First-principles data

| formula | space group | system | functional | remark | result |
|---|---|---|---|---|---|
| Mo1 S4 Zr1 | P6̄m2 | - | r2SCAN+D3(BJ) | - | theoretical density 4.360 g/cc; average nearest-neighbor distance ⟨d_NN⟩ 2.488 angstrom; unit-cell edge length a 3.362 angstrom; unit-cell edge length c 12.28 angstrom; average Zr-site bond length (6 nearest neighbors) 2.526 angstrom |
| Ni1 Ru1 Si1 | F4̄3m | - | r²SCAN | - | G_H 6.16 GPa; Young's modulus E in the Hill approximation 18.29 GPa; c11 223.3 GPa; c12 199.7 GPa; c44 3.85 GPa; isotropic Poisson ratio (VRH) 0.485 |
| Mo3 S8 Ti1 | P6̄m2 | (0001) plane strained biaxially by -3% | GGA-PBEsol | doubtful: the average over energy may be far from the value at the Fermi level itself, and can even change the other way | DOS within ~0.4 eV of E_F 0.144 states/eV per atom |
| Bi4 Cl3 P3 | C2/m | (001) plane strained biaxially by -2.25% | PBE+D3(BJ) | - | longest P bond length in the first coordination shell 2.842 angstrom; strain perpendicular to the (001) plane 2.461 % |
| Mg1 S6 Zn5 | Cm | under an applied pressure of 8 GPa | GGA-PBE | - | average electron effective mass 0.20 m0 |
| Hf2 S6 Zr1 | P3̄m1 | - | GW (G₀W₀@PBE) | - | calculated minimum direct band gap 2.563 eV |
| Cu1 Nb1 O6 W1 | R3 | - | GGA-PBE | - | formation energy -1.98 eV atom⁻¹ |
| Hf1 S1 Se3 Sn1 | P3m1 | under an applied pressure of 3 GPa | B3LYP | - | calculated minimum direct band gap 2.291 eV |
| In6WO12 | R-3 | +1% uniaxial strain along [1-100] | GGA-PBEsol | - | elastic strain energy 0.538 meV atom⁻¹; tension-positive uniaxial stress 1.536 GPa |
| Cd2PCl | R3m | - | vdW-DF-cx | - | V/N 27.8 A^3/atom |
| As4 Cu3 Mg3 | P4̄3m | - | PET-OMAD-S (machine-learned potential) | - | V/N 19.6 A^3/atom |
| Sb2 Sn1 Te4 | - | sheet, under an in-plane biaxial strain of +3% | GGA-PBE | doubtful: the k-points may have missed a band edge, or a crossing of bands | ionization potential 5.13 eV |